First-principles data

Within HSE06 hybrid DFT, Mo1 S6 Sr1 W1 (C2) (remark: doubtful: it includes the strain energy of another functional's geometry) is found to have an energy of mixing from SrW2S6 and SrMo2S6 in the C2/m structure of -2.278 meV/atom.